{"compound": "wolframite-type MnMoO4", "method": "PBEsol+DMFT at 600 K", "magnetic-ion contribution to the states at the poorer edge of that gap [%]": 1}
{"compound": "La2CoTcO6", "space_group": "No. 14", "system": "double counting: following, kelvin: 600", "method": "PBEsol+DMFT at 600 K", "magnetic-ion contribution to the states at the poorer edge of that gap [%]": 39}
{"compound": "CdCl2-type NiCl2", "space_group": "No. 166", "system": "double counting: following, kelvin: 600", "method": "PBEsol+DMFT at 600 K", "magnetic-ion contribution to the states at the poorer edge of that gap [%]": 38}
{"compound": "NiPSe3", "space_group": "No. 12", "method": "PBEsol+DMFT at 600 K", "magnetic-ion contribution to the states at the poorer edge of that gap [%]": 31}
{"compound": "MnNbBr6", "space_group": "No. 5", "system": "double counting: following, kelvin: 600", "method": "PBEsol+DMFT at 600 K", "magnetic-ion contribution to the states at the poorer edge of that gap [%]": 0.0}
{"compound": "LiMnRuBr6", "space_group": "No. 5", "method": "PBEsol+DMFT at 600 K", "magnetic-ion contribution to the states at the poorer edge of that gap [%]": 78}
{"compound": "Ca2RuO3Cl", "space_group": "No. 26", "system": "double counting: following, kelvin: 600", "method": "PBEsol+DMFT at 600 K", "magnetic-ion contribution to the states at the poorer edge of that gap [%]": 77}
{"compound": "KLi2FeO3", "space_group": "No. 63", "method": "PBEsol+DMFT at 600 K", "magnetic-ion contribution to the states at the poorer edge of that gap [%]": 41}
{"compound": "FeVO4", "space_group": "No. 63", "method": "PBEsol+DMFT at 600 K", "magnetic-ion contribution to the states at the poorer edge of that gap [%]": 4}
{"compound": "Na2CrCl4", "space_group": "No. 14", "method": "PBEsol+DMFT at 600 K", "magnetic-ion contribution to the states at the poorer edge of that gap [%]": 76}
{"compound": "LiNiO2", "space_group": "No. 141", "system": "double counting: following, kelvin: 600", "method": "PBEsol+DMFT at 600 K", "magnetic-ion contribution to the states at the poorer edge of that gap [%]": 0.0}
{"compound": "La2MgCoO6", "space_group": "P21/c", "system": "double counting: following, kelvin: 600", "method": "PBEsol+DMFT at 600 K", "magnetic-ion contribution to the states at the poorer edge of that gap [%]": 71}
{"compound": "SrMnO2", "space_group": "No. 123", "system": "double counting: following, kelvin: 600", "method": "PBEsol+DMFT at 600 K", "magnetic-ion contribution to the states at the poorer edge of that gap [%]": 0.0}
{"compound": "Na2NiGaO4", "space_group": "No. 2", "system": "double counting: following, kelvin: 600", "method": "PBEsol+DMFT at 600 K", "magnetic-ion contribution to the states at the poorer edge of that gap [%]": 45}
{"compound": "Rb2MnCl6", "space_group": "No. 225", "method": "PBEsol+DMFT at 600 K", "magnetic-ion contribution to the states at the poorer edge of that gap [%]": 13}
{"compound": "CaFeO3", "space_group": "No. 62", "system": "double counting: following, kelvin: 600", "method": "PBEsol+DMFT at 600 K", "magnetic-ion contribution to the states at the poorer edge of that gap [%]": 13}
{"compound": "VBr4", "space_group": "Cmmm", "system": "double counting: following, kelvin: 600", "method": "PBEsol+DMFT at 600 K", "magnetic-ion contribution to the states at the poorer edge of that gap [%]": 0.0}
{"compound": "Ba2CaMn2Bi2O2", "space_group": "No. 139", "system": "double counting: following, kelvin: 600", "method": "PBEsol+DMFT at 600 K", "magnetic-ion contribution to the states at the poorer edge of that gap [%]": 13}
{"compound": "LiNiFe4O8", "space_group": "No. 12", "system": "double counting: following, kelvin: 600", "method": "PBEsol+DMFT at 600 K", "magnetic-ion contribution to the states at the poorer edge of that gap [%]": 0.0}
{"compound": "Mn3InO5", "space_group": "No. 160", "system": "double counting: following, kelvin: 600", "method": "PBEsol+DMFT at 600 K", "magnetic-ion contribution to the states at the poorer edge of that gap [%]": 0.0}
{"compound": "MnTcO3", "space_group": "No. 148", "system": "double counting: following, kelvin: 600", "method": "PBEsol+DMFT at 600 K", "magnetic-ion contribution to the states at the poorer edge of that gap [%]": 64}
{"compound": "KNiO2", "space_group": "No. 12", "system": "double counting: following, kelvin: 600", "method": "PBEsol+DMFT at 600 K", "magnetic-ion contribution to the states at the poorer edge of that gap [%]": 54}
{"compound": "K6TiTe4", "space_group": "P63mc", "system": "double counting: following, kelvin: 600", "method": "PBEsol+DMFT at 600 K", "magnetic-ion contribution to the states at the poorer edge of that gap [%]": 63}
{"compound": "Ca2NiSbO6", "space_group": "No. 2", "system": "double counting: following, kelvin: 600", "method": "PBEsol+DMFT at 600 K", "magnetic-ion contribution to the states at the poorer edge of that gap [%]": 45}